Formula & Symmetry & Method & K$_0$ [GPa] \\
\hline
Hf2Ti2CrN4 & Cm & SevenNet-l3i5 (machine-learned potential) & 198 \\